DFT results

[DFT (r2SCAN)] CoNiPd6 (space group P4/mmm): mean atoms-in-molecules (AIM) basin volume for Co = 10.9 Å^3, mean atoms-in-molecules (AIM) basin volume for Ni = 11.2 Å^3, mean atoms-in-molecules (AIM) basin volume for Pd = 15.1 Å^3